First-principles data

formula	system	functional	remark	result
clean β-Si3N4(0001) surface	Hf atom (in C11H22HfN3; bonded to 3 N and 5 C, and to N of the surface) of reacted HfCp(NMe2)3 (split into C11H22HfN3 (on N and Si) and H (on N)), areal coverage of 0.67 per square nanometer	r2SCAN ΔSCF on r2SCAN+rVV10 geometries	not checked against measurements; the surface is metastable, as it has a lower form; other products may be lower; less sure for a transition metal in a compound	Hf 4f7/2 core-electron binding energy shift (ΔCEBE) from Hf attached to 3 N and 5 C in gaseous (C5H5)Hf[N(CH3)2]3 1.69 eV; initial-state part of the Hf 4f7/2 shift (relative to Hf bonded to 3 N and 5 C in gaseous HfCp(NMe2)3) 2.81 eV; final-state (screening) part of the Hf 4f7/2 shift (relative to Hf bonded to 3 N and 5 C in gaseous HfCp(NMe2)3) -1.12 eV
clean (-111) face of HfO2 in the monoclinic phase	surface Hf atom (bonded to 6 O, and to N of the adsorbate; 1.1 Å below the adsorbate-free surface's top heavy atom) beside intact adsorbed NF3, areal coverage of 0.76 per square nanometer	HSE06 ΔSCF on r2SCAN+rVV10 geometries	its lab check passed, but had no case like this; at best metastable, as a reacted form is lower; less sure for a transition metal in a compound	ΔEB(Hf 4f7/2) relative to the substrate line 0.30 eV
O-terminated TiN(111) (1 ML of O on the sites of the next N layer, with H on one third of the O atoms)	Hf atom (in C8H27HfN4; bonded to 4 N, and to O of the surface) of reacted Hf(NMe2)4 (turned into C8H27HfN4 (with H3 from the slab, on O)), areal coverage of 0.62 per square nanometer	RPBE ΔSCF on r2SCAN+rVV10 geometries	not checked against measurements; an idealized termination; other products may be lower; less sure for a transition metal in a compound	ΔBE(Hf 4f7/2) + Φ(adsorbate-free surface), relative to Hf coordinated to 4 N in gaseous Hf(NMe2)4 0.20 eV
Mo(110)-(2×1) with 0.5 ML of O in threefold hollow sites	Hf atom (in C12H30HfN3; bonded to 3 N, and to 2 O of the surface) of reacted Hf(NEt2)4 (split into C12H30HfN3 (on O) and C4H10N (on Mo)), areal coverage of 0.55 per square nanometer	RPBE ΔSCF on r2SCAN+rVV10 geometries	not checked against measurements; other products may be lower; less sure for a transition metal in a compound	core-level Hf 4f7/2 binding-energy shift (relative to Hf bonded to 4 N in gaseous Hf(NEt2)4, after adding the adsorbate-free surface's work function) 0.63 eV
bare rutile TiO2(110)	Hf atom (in C6H18HfN3; bonded to 3 N, and to 3 O of the surface) of reacted Hf(NMe2)4 (split into C6H18HfN3 (on O and Ti) and C2H6N (on Ti)), coverage 0.87 per nm²	PBEsol ΔSCF on r2SCAN+rVV10 geometries	not checked against measurements; other products may be lower; less sure for a transition metal in a compound	change in hafnium 4f7/2 binding energy from Hf bound to 4 N in tetrakis(dimethylamino)hafnium gas 1.76 eV
pristine In0.5Ga0.5As (110) facet	Hf atom (bonded to 4 Cl, and to As of the surface) of intact adsorbed HfCl4, areal coverage of 0.69 per square nanometer	HSE06 ΔSCF on r2SCAN+rVV10 geometries	not checked against measurements; the alloy is an ordered stand-in; less sure, as electrons probably drifted into a level that the hole pulls down; less sure for a transition metal in a compound	Hf 4f7/2 XPS peak shift in binding energy, referenced to Hf with 4 bonded Cl neighbours in HfCl4 vapour -2.35 eV
bare Si0.5Ge0.5(100), with buckled dimers (p(2×2))	Hf atom (bonded to 4 Cl, and to 2 Ge of the surface) of intact adsorbed HfCl4, coverage 0.82 per nm²	PBEsol ΔSCF on r2SCAN+rVV10 geometries	not checked against measurements; one random arrangement of the alloy; less sure, as electrons probably drifted into a level that the hole pulls down; less sure for a transition metal in a compound	Hf 4f7/2 XPS peak shift in binding energy, referenced to Hf with 4 bonded Cl neighbours in HfCl4 vapour -2.24 eV
MgO(111) (hydroxylated, bridging OH: 13.1 nm⁻²)	Hf atom (bonded to 4 N, and to O of the surface) of intact adsorbed Hf(NMe2)4, areal coverage of 1.09 per square nanometer	HSE06 ΔSCF on r2SCAN+rVV10 geometries	not checked against measurements; less sure for a transition metal in a compound	change in hafnium 4f7/2 binding energy from Hf bound to 4 N in tetrakis(dimethylamino)hafnium gas -1.43 eV
ZnO(0001) (wurtzite, hydroxylated, 5.6 bridging OH/nm²)	Hf atom (bonded to 3 N and C, and to 2 O of the surface) of intact adsorbed HfCp(NMe2)3, areal coverage of 0.92 per square nanometer	r2SCAN ΔSCF on r2SCAN+rVV10 geometries	not checked against measurements; the slab has an unscreened polarization field; partly dissociated, with a bond stretched by over 18%; a bond of the surface opens; less sure for a transition metal in a compound	Hf 4f7/2 core-electron binding energy shift (ΔCEBE) from Hf attached to 3 N and 5 C in gaseous (C5H5)Hf[N(CH3)2]3 -2.25 eV; initial-state part of the Hf 4f7/2 shift (relative to Hf bonded to 3 N and 5 C in gaseous HfCp(NMe2)3) -1.32 eV; final-state (screening) part of the Hf 4f7/2 shift (relative to Hf bonded to 3 N and 5 C in gaseous HfCp(NMe2)3) -0.93 eV